compound & space group & system & method & remark & surface energy [J/m^2] \\
\hline
intermetallic Ta$_{2}$PtPd$_{4}$ & C2/m, No. 12 & (100) facet, 8.9 Å thick film & HSEsol+SOC & doubtful: it includes the strain energy of another functional's geometry & 2.5 \\
MgPb$_{4}$Se$_{5}$ (magnesium lead selenide) & C2/m, No. 12 & (100) facet, 12.2 Å thick film & r2SCAN+SOC & doubtful: it includes the strain energy of another functional's geometry & 0.3 \\